Calculated properties

| formula | space group | theory | result |
|---|---|---|---|
| tetragonal KBaI₂Br | P4/mmm | AM05 | lowest optical phonon at the zone centre (negative if imaginary) -52.24 cm⁻¹ |
| trigonal GeSiC | P3m1 | PBEsol | energy of formation 0.38 eV/atom |